Calculated properties

Formula; Space group; System; Theory; Remark; Result
monoclinic zirconia; -; vanadium atom occupying a Zr lattice site, μi = μi(pure element) for every species; HSE06; "a hybrid suits this metal reservoir poorly; not checked against measurements"; "energy of defect formation with the Fermi level at the gap centre 3.80 eV; most stable charge state with the Fermi level at midgap -1 e; defect formation energy at the valence band maximum (q = +1) 2.09 eV; defect formation energy at the valence band maximum (q = 0) 3.95 eV; defect formation energy at the valence band maximum (q = -1) 6.43 eV; defect formation energy at the valence band maximum (q = -2) 10.96 eV"
an isolated pair of neutral La and Hg atoms; -; lowest electronic state found, spin-unrestricted; scalar-relativistic r2SCAN; spin-contaminated, so the true ground state's may differ; number of unpaired electrons (nα − nβ) at r = 1 Å 1
monoclinic HfO2; P21/c; interstitial Ta, charge +2, spin 1/2, about C1 symmetry, nucleus: O with 1 Ta at 2.10 Å and 3 Hf at 2.13 to 2.21 Å, 2.1 Å from the atom with the most spin; DD-PBE0 on HSE06 geometries; -; "isotropic part of the ¹⁷O hyperfine tensor -0.80 MHz; ¹⁷O axial hyperfine parameter b with A∥ = a + 2b -5.42 MHz; nuclear quadrupole coupling constant of ¹⁷O 2.03 MHz; spin density integrated over the atom's Voronoi cell 0.052 electrons"
elementary step MoF6(ads) + Si(ads) → MoF5(ads) + SiF(ads) on the Si-terminated (110) surface of Mo3Si; -; -; optB88-vdW//rev-vdW-DF2; this method puts whole depositions too far uphill; reaction energy with each species adsorbed separately -1.09 eV
fluorinated wurtzite ZnO(10-10), with 11.9 F per nm²; -; reaction ZnCl* + F* + HCl(g) → ZnCl2* + HF(g) at a top Zn atom (originally bonded to 4 F and 1 O), 1.34 nm² cell; r2SCAN+rVV10; "not checked against measurements; a state may be metastable; the surface is metastable, as it has a lower form"; reaction energy of the ligand's uptake -0.43 eV
amorphous InGaZnO4; -; "O atom (bonded to 1 In and 2 Ga; 2.97 Å from the defect) (the lower in coupling of 2 such) at an O vacancy holding one H (charge +1; as H on metal; the missing O was bonded to 2 In and 1 Ga; nearest metals Ga at 1.8 Å, In at 2.2 Å, In at 3.0 Å, Ga at 3.7 Å and Ga at 3.7 Å)"; r2SCAN; "such values missed their lab check; a learned potential made the glass"; "¹⁷O quadrupole coupling C_Q (eQV_zz/h) 5.03 MHz; quadrupole asymmetry parameter η 0.56"
Te-doped InP (F-43m, 6.25% of P sites substituted, 1.2×10²¹ cm⁻³); -; periodic impurity array (q = 0), undoped r2SCAN+rVV10 latt. params., w/o SOC; r2SCAN; "the same calculation in HSE06 missed its lab check; the sampled k-points may miss some valleys"; "absorption-edge blueshift for the pristine host with as many added electrons and a uniform compensating background 1.107 eV; electron optical mass in the jellium-doped pure host at equal carrier density 0.300 m_0; bare free-carrier plasmon energy of the impurity-free host with the same number of added electrons in jellium 2.37 eV"
an isolated pair of neutral V and Ge atoms; -; lowest electronic state found, relative to the separate atoms; scalar-relativistic ωB97M-V; not checked against measurements; "interaction energy at a separation of 2 Å -0.563 eV; interaction energy at a separation of 2.2 Å -1.370 eV"
niobium arsenide; I4_1md; freestanding NW (wire axis ∥ [110], D = 0.8 nm), 14 atoms/cell, cell formula Nb7As7, 300 K, I ∥ wire axis; r2SCAN; "not checked against measurements; partly reconstructed from the ideal cut; another spin state competes"; "conductance in the ballistic limit 2.42 G₀; Sharvin conductance per unit area 0.371 ×10¹⁵ S/m²; conductance per unit cross section relative to bulk in the ballistic limit 6.59; electrical conductivity normalized to the bulk value for the same constant relaxation time 4.37"
normal Al-O bond near the interface of a-Al2O3 on a-InGaZn4O7; -; 2.9 Å into the amorphous Al2O3 from interface 1, total charge 0, reaction: Al-O + H2 → Al-H + H-O; HISS; "one path at one site in one model; not checked against measurements"; "energy at the top of the minimum-energy path relative to the unreacted neutral site and isolated H2 1.34 eV; energy change from the isolated neutral site and gaseous H2 to the final state 1.16 eV"
tetragonal rutile tin dioxide; -; complex of interstitial H and a N atom occupying an O lattice site (H_i–N_O), charge 0, atom: Sn with 5 O at 2.06 to 2.08 Å and 1 N at 2.12 Å, 2.1 Å from the defect; r2SCAN; -; "Sn Bader charge q (ground state) 2.52 e; change in Sn Bader charge relative to the perfect crystal -0.06 e"
gaseous ZnEt(OMe); -; name: ethyl(methoxo)zinc; ωB97M-V//ωB97X-D3(BJ); not checked against measurements; "IE_v 9.39 eV; adiabatic ionisation potential (AIP) 8.96 eV"